[LAK on r²SCAN geometries] amorphous InGaZnO₄ with a low mass density of 5.24 g cm⁻³, Ga atom (bonded to 4 O at 1.83 to 1.89 Å), defect-free, quenched sample 2 (remark: such values missed their lab check; a learned potential made the glass): ⁷¹Ga C_Q = 11.5 MHz